Simulation summary

| Formula | Symmetry | Method | Formation energy [eV/atom] |
|---|---|---|---|
| La2NiHgO6 | R-3, no. 148 | GGA-PBEsol | -2.1 |